Calculated properties

Calculations on holes in praseodymium niobate (PrNbO4) in C2/c with DFT-HSE06 yield a Seebeck coefficient (1e+18 cm⁻³ doping, 900 K) of 818 uV/K, a Seebeck coefficient (1e+19 cm⁻³ doping, 900 K) of 619 uV/K, a Seebeck coefficient (1e+20 cm⁻³ doping, 900 K) of 422 uV/K and a Seebeck coefficient (1e+21 cm⁻³ doping, 900 K) of 230 uV/K.
With HSE06 + SOC, we obtain for electrons in ordered Ba0.5Ca0.5CrO4 in P-3m1 a Seebeck coefficient (1e+18 cm⁻³ doping, 900 K) of -859 uV/K, a Seebeck coefficient (1e+19 cm⁻³ doping, 900 K) of -661 uV/K, a Seebeck coefficient (1e+20 cm⁻³ doping, 900 K) of -462 uV/K and a Seebeck coefficient (1e+21 cm⁻³ doping, 900 K) of -264 uV/K.
With r2SCAN + SOC, we obtain for electrons in Ba2AlTe4 in P21/m (remark: The undoped crystal's own electrons and holes change the coefficient by 10 μV/K or more up to 10²¹ per cm³ at 300 K, up to 10²¹ at 600 K and up to 10²¹ at 900 K, and the second set's often at heavier doping and lower temperature too. Those values, of which some even have their sign reversed, hang on the overlap, and on giving electrons and holes the same relaxation time. r2SCAN can close a real gap. HSE06 gives these bands no gap) a Seebeck coefficient (1e+18 cm⁻³ doping, 900 K) of 0 uV/K, a Seebeck coefficient (1e+19 cm⁻³ doping, 900 K) of 0 uV/K, a Seebeck coefficient (1e+20 cm⁻³ doping, 900 K) of 0 uV/K and a Seebeck coefficient (1e+21 cm⁻³ doping, 900 K) of 6 uV/K.
Calculations on electrons in indium vanadate (InVO4) in I41/amd with r2SCAN + SOC yield a Seebeck coefficient (1e+18 cm⁻³ doping, 900 K) of -793 uV/K, a Seebeck coefficient (1e+19 cm⁻³ doping, 900 K) of -594 uV/K, a Seebeck coefficient (1e+20 cm⁻³ doping, 900 K) of -396 uV/K and a Seebeck coefficient (1e+21 cm⁻³ doping, 900 K) of -201 uV/K.
Calculations on holes in Sc4OsCl4 in C2/c with r2SCAN + SOC (remark: The undoped crystal's own electrons and holes change the coefficient by 10 μV/K or more up to 10¹⁸ per cm³ at 600 K and up to 10²⁰ at 900 K, and the second set's often at heavier doping and lower temperature too. Those values hang on the gap, and on giving electrons and holes the same relaxation time. r2SCAN usually makes a gap too narrow. HSE06 gives these bands a gap of 1.30 eV) yield a Seebeck coefficient (1e+18 cm⁻³ doping, 900 K) of 236 uV/K, a Seebeck coefficient (1e+19 cm⁻³ doping, 900 K) of 321 uV/K, a Seebeck coefficient (1e+20 cm⁻³ doping, 900 K) of 359 uV/K and a Seebeck coefficient (1e+21 cm⁻³ doping, 900 K) of 172 uV/K.
With HSE06 + SOC, we obtain for holes in ZrSnS3 in Pnma a Seebeck coefficient (1e+18 cm⁻³ doping, 900 K) of 641 uV/K, a Seebeck coefficient (1e+19 cm⁻³ doping, 900 K) of 444 uV/K, a Seebeck coefficient (1e+20 cm⁻³ doping, 900 K) of 250 uV/K and a Seebeck coefficient (1e+21 cm⁻³ doping, 900 K) of 83 uV/K.
Calculations on electrons in CdSb2 in I4122 with r2SCAN + SOC (remark: The undoped crystal's own electrons and holes change the coefficient by 10 μV/K or more up to 10¹⁸ per cm³ at 300 K, up to 10¹⁹ at 600 K and up to 10¹⁹ at 900 K, and the second set's often at heavier doping and lower temperature too. Those values hang on the gap, and on giving electrons and holes the same relaxation time. r2SCAN usually makes a gap too narrow. HSE06 gives these bands a gap of 0.34 eV) yield a Seebeck coefficient (1e+18 cm⁻³ doping, 900 K) of -85 uV/K, a Seebeck coefficient (1e+19 cm⁻³ doping, 900 K) of -124 uV/K and a Seebeck coefficient (1e+20 cm⁻³ doping, 900 K) of -109 uV/K.
With HSE06 + SOC, we obtain for holes in ordered In0.875Al0.125P in F-43m a Seebeck coefficient (1e+18 cm⁻³ doping, 900 K) of 688 uV/K, a Seebeck coefficient (1e+19 cm⁻³ doping, 900 K) of 490 uV/K, a Seebeck coefficient (1e+20 cm⁻³ doping, 900 K) of 296 uV/K and a Seebeck coefficient (1e+21 cm⁻³ doping, 900 K) of 119 uV/K.